DFT results

Within hybrid DFT (HSE06), the (001) surface of LaIrIn2 in Cmcm (4.1 Å film) (remark: doubtful: it includes the strain energy of another functional's geometry) is found to have a surface energy of 1.2 J/m^2.
Sn_Si in trigonal Co2AlSi2 in P-3m1, No. 164 (on 1 of 18 sublattice sites) was studied in hybrid DFT (HSE06), where its DOS within ~0.4 eV of EF equals 0.240 states/eV per atom.
W_Mo in hexagonal MoNi5 in P-62m, No. 189 (on 1 of 6 sublattice sites) was studied in OFR2 (remark: doubtful: it includes the strain energy of another functional's geometry), where its ΔE_sub equals -0.1 eV.
Se_Hg in wurtz-stannite Cu2HgSiS4 (on 1 of 4 sublattice sites) was studied in DD-r2SCANH+SOC, where its theoretical largest spacing between adjacent energy levels near the Fermi level equals 0.991 eV and its theoretical energy of the lowest unoccupied state relative to the highest occupied state equals 0.438 eV.
orthorhombic Sc4TeSe3 in Pmmm, No. 47 was studied in HSEsol, where its DOS within ~0.4 eV of EF equals 0.508 states/eV per atom.
Within hybrid DFT (HSE06), orthorhombic P4N6O (010) in Pnnm, No. 58 (3.4 Å slab) is found to have a mean nearest-neighbour distance of 1.545 Å, a slab thickness between the outermost nuclei of 2.117 Å and a shortest nearest-neighbor distance of 1.495 Å.
Pb substituting for Mg (next to 9 In and 3 Mg) in Mg4In3 in P63/m (1 in 16) was studied in AM05 (remark: doubtful: it includes the strain energy of another functional's geometry), where its ΔE_sub equals 0.4 eV.
Within HSE12, a (100)-cut slab of TaRu2Ge (roughly 8 angstroms thick, using the ordered phase's crystallographic axes, outermost ruthenium atoms replaced by iron) (remark: doubtful) is found to have a workfunction of 4.3 eV.
Within hybrid DFT (HSE06), the (10-11) surface of Nb3N2 in R-3c (6.5 Å film) (remark: doubtful: it includes the strain energy of another functional's geometry) is found to have a surface energy of 2.6 J/m^2.
cubic IrSn2 (311) in Fm-3m, No. 225 (3.8 Å slab) was studied in HSEsol (remark: doubtful: it includes the strain energy of another functional's geometry), where its surface energy equals 1.3 J/m^2.
Nb substituting for Zr (16-fold site) in Zr2CoGa in P21/m (1 in 16) was studied in DFT (r2SCAN) (remark: doubtful: it includes the strain energy of another functional's geometry), where its ΔE_sub equals 0.6 eV.
Within rMGGAC, a (10-10)-cut slab of Y3Pt2AuZn3 (approx. thickness 13 Å, La instead of the outermost Y) is found to have a DOS within ~0.2 eV of EF of 0.713 states/eV per atom.
A 2D form of monoclinic InGa2Te3 in Cm, No. 8 (2 layers thick) was studied in r2SCAN+D3(BJ), where its mean nearest-neighbour distance equals 2.617 Å, its vertical distance between the top and bottom atoms equals 13.14 Å and its mean layer spacing equals 7.646 Å.
Within DFT (PBEsol), Bi_As in tetragonal CuCoAs in P4/nmm, No. 129 (on 1 of 8 sublattice sites) is found to have a DOS within ~0.4 eV of EF of 0.685 states/eV per atom, a near-EF spin polarization of 2.65 %, a M_tot per cell of 0.692 μ_B and a largest on-site spin moment of 0.086 μ_B.
Within DFT (PBEsol), monoclinic TlNi3O6 (010) in C2/m, No. 12 (4.2 Å slab) is found to have a theoretical bandgap of 0.0 eV.
Sr_K (site 2 of 2) in monoclinic K2LaYO4 in P2/m, No. 10 (on 1 of 8 sublattice sites) was studied in DFT (r2SCAN), where its lattice constant a equals 6.226 Å, its b-axis length equals 3.567 Å, its lattice parameter c equals 6.455 Å, its mean distance between the dopant and its 6 nearest neighbours equals 2.621 Å and its change in average atomic volume equals -1.647 %.
Within TASK, stannite-type Cu2HgGeS4 is found to have a strong-absorption onset (α = 10 μm⁻¹) of 1.914 eV, an optical reflectivity at a wavelength of 589 nm of 28.58 %, an index of refraction at 589 nm of 3.097, an extinction coefficient κ (λ = 589 nm) of 0.748, an index of refraction at 193 nm of 2.269 and an extinction coefficient κ (λ = 193 nm) of 1.358.
Within rev-vdW-DF2, a 2D form of monoclinic Sn3S4Se2 in C2/m, No. 12 (1L) is found to have an E_vac − E_CBM of 5.4 eV.
tetragonal Co2CuAl3 (101) in P4/mmm, No. 123 (5.4 Å slab) was studied in PBEsol+SOC, where its magnetic moment per atom equals 0.2 μB/atom.
The (010) surface of In2Al3P3As2 in Cm (6.1 Å film) was studied in DFT (PBEsol), where its E_vac − E_VBM equals 5.4 eV.
O substituting for N in In4NP3 in Pmm2 (1 in 4) was studied in hybrid DFT (HSE06), where its theoretical energy of the lowest unoccupied state relative to the highest occupied state equals 0.000 eV.
The (001) surface of CoGeTe in Pbca (5.5 Å film) was studied in DFT (PBEsol), where its surface energy equals 0.9 J/m^2.
monoclinic Nb2CrMn3Ru6 in C2/m, No. 12 was studied in hybrid DFT (HSE06), where its magnetic moment per atom equals 1.2 μB/atom.
Within hybrid DFT (HSE06), trigonal CsNa2Bi (10-11) in P-3m1, No. 164 (8.9 Å slab) is found to have a mean nearest-neighbour distance of 3.280 Å, a slab thickness between the outermost nuclei of 9.536 Å and a shortest nearest-neighbor distance of 3.056 Å.